Formula  System  Method  Remark  Result
bare a-Al₂O₃  reaction RuCp2 → Ru(C5H5)* + C5H5* (RuCp2 = bis(cyclopentadienyl)ruthenium), 1.11 nm² of surface per supercell  r2SCAN+rVV10  one patch of a glass that a learned potential made  d(Ru–O) of the new bond in the product 2.15 angstrom; d(C–Al) of the new bond in the product 2.06 angstrom
SiC (4H polytype, (0001) surface, one OH bound to each top Si)  reaction O-H* + RuCp2 → O-Ru(C5H5)* + CpH (RuCp2 = bis(cyclopentadienyl)ruthenium), 0.98 nm² of surface per supercell  r2SCAN+rVV10  on the hexagonally stacked one of this polytype's two terraces  d(Ru–O) of the new bond in the product 2.10 angstrom
wurtzite CoO(0001) with 5.7 bridging OH per nm² (a model of cobalt's native oxide)  reaction O-H* + RuCpEt(CO)2 → O-Ru(C5H5)(CO)2* + C2H6 (RuCpEt(CO)2 = dicarbonyl(cyclopentadienyl)(ethyl)ruthenium), 1.40 nm² cell  r2SCAN+rVV10  -  d(Ru–O) of the new bond in the product 2.17 angstrom
a-HfO₂ with a surface OH coverage of 6.7 per nm²  reaction Ru(acac)3 → Ru(acac)2* + acac* (Ru(acac)3 = tris(acetylacetonato)ruthenium), 2.39 nm² of surface per supercell  r2SCAN+rVV10  one patch of a glass that a learned potential made  d(Ru–O) of the new bond in the product 2.05 angstrom; d(O–Hf) of the new bond in the product 2.24 angstrom
GaN(0001) with 75% of the surface Ga atoms bearing OH and 25% bearing H₂O  reaction Ru(tmm)(CO)3 → Ru(tmm)(CO)2* + CO (Ru(tmm)(CO)3 = tricarbonyl(trimethylenemethane)ruthenium), 1.05 nm² of surface per supercell  r2SCAN+rVV10  the polar slab has an unscreened field; the slab has a lower form  d(Ru–O) of the new bond in the product 2.32 angstrom
(0001)-oriented wurtzite ZnO with a hydroxyl-terminated surface carrying 5.6 bridged OH groups/nm²  reaction O-H* + Ru(EtCp)2 → O-Ru(EtCp)* + EtCpH (Ru(EtCp)2 = bis(ethylcyclopentadienyl)ruthenium), 1.08 nm² of surface per supercell  r2SCAN+rVV10  the polar slab has an unscreened field  d(Ru–O) of the new bond in the product 1.96 angstrom